A neutral C vacancy (V_C) (site 3 of 6) in C6 Si5 Sn1 (P3m1) (pure-element reservoirs, 48-atom supercell) was studied in DFT (PBE), where its energy of formation equals -0.09 eV.